DFT results

- 2H-WSe2 (P63/mmc) with Sb on 6.25% of the Se sites (2.0×10²¹ cm⁻³), bulk layered crystal, periodic array of neutral dopants, at the undoped r2SCAN+rVV10 lattice, no spin-orbit coupling: r²SCAN on r²SCAN+rVV10 geometries (remark: not checked against measurements) shift on doping of the lowest level into which the conduction band edge splits (minority spin) 0.028 eV, spectral weight of the lowest level into which the conduction band edge splits (minority spin) 83 %, shift on doping of the second-lowest level into which the conduction band edge splits (minority spin) 0.157 eV, spectral weight of the second-lowest level into which the conduction band edge splits (minority spin) 8 %
- cubic ZnS (F-43m) doped with In on 6.25% of the Zn sites (1.6×10²¹ cm⁻³), periodically repeated neutral dopants, lattice constants fixed at the undoped r2SCAN values, no SOC: r2SCAN meta-GGA (remark: not checked against measurements; its carriers are neither clearly free nor bound; the conduction band edge is ill-defined) shift on doping of the lowest level into which the conduction band edge splits (majority spin) -0.535 eV, spectral weight of the lowest level into which the conduction band edge splits (majority spin) 69 %, shift on doping of the second-lowest level into which the conduction band edge splits (majority spin) 0.615 eV, spectral weight of the second-lowest level into which the conduction band edge splits (majority spin) 30 %
- diamond (Fd-3m) with Te_C defects at a concentration of 2.8×10²¹ cm⁻³ (site fraction 1.56%), periodic dopant array, charge state q = 0, cell fixed to the undoped r2SCAN lattice, local symmetry 3m, no SOC: r2SCAN meta-GGA (remark: not checked against measurements; another form is close in energy, and other methods may prefer it; the conduction band edge is ill-defined) shift on doping of the lowest level into which the conduction band edge splits -0.846 eV, spectral weight of the lowest level into which the conduction band edge splits 32 %, shift on doping of the second-lowest level into which the conduction band edge splits -0.163 eV, spectral weight of the second-lowest level into which the conduction band edge splits 47 %, shift on doping of the third-lowest level into which the conduction band edge splits 0.203 eV, spectral weight of the third-lowest level into which the conduction band edge splits 14 %
- InGaZnO4 (R3m) with Tl on 25% of the Zn sites (3.1×10²¹ cm⁻³), crystal with Ga and Zn in separate layers, periodic array of neutral dopants, at the undoped r2SCAN lattice, no spin-orbit coupling: LAK on r²SCAN geometries (remark: not checked against measurements; its carriers are neither clearly free nor bound; the conduction band edge is ill-defined) shift on doping of the lowest level into which the conduction band edge splits -0.630 eV, spectral weight of the lowest level into which the conduction band edge splits 83 %, shift on doping of the second-lowest level into which the conduction band edge splits 1.845 eV, spectral weight of the second-lowest level into which the conduction band edge splits 15 %
- AlP (F-43m) with C replacing 3.12% of the P atoms (7.6×10²⁰ cm⁻³), periodically repeated neutral dopants, lattice constants fixed at the undoped r2SCAN values, no SOC: TASK on r²SCAN geometries (remark: not checked against measurements) shift on doping of the lowest level into which the conduction band edge splits 0.038 eV, spectral weight of the lowest level into which the conduction band edge splits 66 %, shift on doping of the second-lowest level into which the conduction band edge splits 0.138 eV, spectral weight of the second-lowest level into which the conduction band edge splits 33 %
- crystalline silicon (Fd-3m) doped to 1.5×10²¹ cm⁻³ with substitutional vanadium (3.12 atomic percent), periodically repeated neutral dopants, lattice constants fixed at the undoped r2SCAN values, no SOC: LAK on r²SCAN geometries (remark: not checked against measurements; its carriers are neither clearly free nor bound) shift on doping of the lowest level into which the conduction band edge splits (majority spin) 0.106 eV, spectral weight of the lowest level into which the conduction band edge splits (majority spin) 60 %, shift on doping of the second-lowest level into which the conduction band edge splits (majority spin) 0.541 eV, spectral weight of the second-lowest level into which the conduction band edge splits (majority spin) 25 %
- GaAlAs₂ (P-4m2) doped with carbon to 3.4×10²⁰ cm⁻³ (1.56% of the arsenic sites), ordered-alloy model without spin-orbit coupling, periodic arrangement of neutral dopant atoms, undoped bulk r2SCAN cell dimensions: TASK on r²SCAN geometries (remark: not checked against measurements) shift on doping of the lowest level into which the conduction band edge splits -0.045 eV, spectral weight of the lowest level into which the conduction band edge splits 42 %, shift on doping of the second-lowest level into which the conduction band edge splits 0.033 eV, spectral weight of the second-lowest level into which the conduction band edge splits 49 %, shift on doping of the third-lowest level into which the conduction band edge splits 0.158 eV, spectral weight of the third-lowest level into which the conduction band edge splits 7 %
- β-Ga₂O₃ (C2/m) with 8.33% Re occupancy of the Ga sublattice (N_Re = 3.2×10²¹ cm⁻³), periodic neutral impurity centers, 6 O in the first coordination shell, pristine r2SCAN lattice vectors, non-SOC calculation: r2SCAN meta-GGA (remark: not checked against measurements; dopant states pin the Fermi level, so the carrier count is an estimate) shift on doping of the lowest level into which the conduction band edge splits (minority spin) 0.139 eV, spectral weight of the lowest level into which the conduction band edge splits (minority spin) 88 %, shift on doping of the second-lowest level into which the conduction band edge splits (minority spin) 0.618 eV, spectral weight of the second-lowest level into which the conduction band edge splits (minority spin) 8 %
- hexagonal MoTe₂ (2H, P63/mmc) with 6.25% Br occupancy of the Te site (1.6×10²¹ Br atoms/cm³), bulk layered material, dopants in the neutral charge state, periodically repeated, pristine-host r2SCAN+rVV10 cell, Cs (m) point symmetry at the dopant site, without SOC: LAK on r²SCAN+rVV10 geometries (remark: not checked against measurements; another form is close in energy, and other methods may prefer it; the conduction band edge is ill-defined) shift on doping of the lowest level into which the conduction band edge splits (minority spin) -0.028 eV, spectral weight of the lowest level into which the conduction band edge splits (minority spin) 31 %, shift on doping of the second-lowest level into which the conduction band edge splits (minority spin) 0.099 eV, spectral weight of the second-lowest level into which the conduction band edge splits (minority spin) 50 %
- rhombohedral InGaZnO₄ (R3m) with Tl substituting for 11.1% of the Zn (1.4×10²¹ dopants per cm³), crystalline, Ga and Zn in distinct layers, ordered neutral dopants, lattice constants fixed at pristine r2SCAN values, SOC neglected: HSE06 on r²SCAN geometries (remark: not checked against measurements) shift on doping of the lowest level into which the conduction band edge splits (majority spin) -0.534 eV, spectral weight of the lowest level into which the conduction band edge splits (majority spin) 86 %, shift on doping of the second-lowest level into which the conduction band edge splits (majority spin) 1.517 eV, spectral weight of the second-lowest level into which the conduction band edge splits (majority spin) 13 %